Computed values

| compound | symmetry | case | theory | remark | result |
|---|---|---|---|---|---|
| Bi1 I1 Se1 | P2<sub>1</sub>/m, No. 11 | - | PBEsol+D3(BJ) | - | orientationally averaged effective hole mass (harmonic average) 1.626 mₑ |
| S1 Se2 Y2 | Immm, No. 71 | - | HSE06 hybrid DFT | - | mean atomic volume 28 Å³/atom |
| Au1 Pt5(110) surface | P4/mmm, No. 123 | 9.9 Å thick film | HSE06 hybrid DFT | - | electron work function 5.7 eV |
| Ir1 Mg1 Sc2 | - | slab model of the (110) surface, thickness ≈ 9 Å, indices referred to the ordered cell | GGA-PBEsol | - | cell parameter a 4.390 Å; lattice parameter b 8.279 Å; mean distance to the closest neighbouring atom 2.746 Å; thickness between the outermost atoms 6.974 Å |
| Cu2 In1 Mg1 | - | slab model of the (110) surface, t ≈ 11 Å, outermost Cu atoms replaced with Zn | HSE06 hybrid DFT | - | calculated band-gap energy 0.0 eV |
| Ba2 O6 Sn1 Ti1 | Fm-3m, No. 225 | - | DD-r2SCANH | - | calculated maximum gap around the Fermi energy 5.090 eV; calculated electronic gap between occupied and empty levels 5.090 eV |
| Au1 N1 Sr2(11-20) surface | R-3m, No. 166 | 7.6 Å thick film | HSE06 hybrid DFT | - | electron affinity 2.1 eV |
| Ta1 Ti2 | - | slab model of the (10-11) surface, t ≈ 9 Å, outermost Ti atoms replaced with Hf | GGA-PBEsol | - | electron work function 4.5 eV |
| Ca1 Ga6 Ni1 | P4/mmm, No. 123 | V<sub>Ga</sub><sup>0</sup> center (9-fold site), cell size N<sub>atoms</sub> = 32 | r2SCAN+rVV10 | - | density of states within about 0.4 eV of the Fermi energy 0.290 states/eV per atom |
| SrMnSb2 | P4/nmm | (100) surface, 6.5 Å film | r2SCAN meta-GGA | not the ground state; doubtful: it includes the strain energy of another functional's geometry | surface formation energy 0.9 J m⁻² |
| Se3 Si1 Y4 | I4/mmm, No. 139 | V<sub>Si</sub><sup>0</sup> center, cell size N<sub>atoms</sub> = 32 | r2SCAN meta-GGA | - | avg. 1NN radial relaxation around the defect (+ outward, − inward) 0.102 Å; largest displacement of a host atom 0.107 Å |
| Ge1 Sb4 Zn3 | I-42m, No. 121 | Ge<sub>Zn</sub><sup>0</sup> center (site 1 of 2), cell size N<sub>atoms</sub> = 32 | HSE06 hybrid DFT | - | density of states within about 0.4 eV of the Fermi energy 0.354 states/eV per atom |
| C1 O3 Sr1(110) surface | Ama2, No. 40 | 10.7 Å thick film | r2SCAN+D4 | - | electron affinity 0.9 eV |
| Cd6 S1 Se5(10-10) surface | P31m, No. 157 | 6.4 Å thick film | HSE12s | - | calculated minimum direct band gap 2.692 eV |
| Al1 Nb5 | C2/m, No. 12 | Cd<sub>Al</sub> center, site fraction 1/4 | GGA-PBEsol | - | density of states within about 0.4 eV of the Fermi energy 0.916 states/eV per atom |
| Se1 Si1 Y2(11-20) surface | R-3m, No. 166 | 6.1 Å thick film | GGA-PBEsol | - | density of states within about 0.2 eV of the Fermi energy 0.851 states/eV per atom |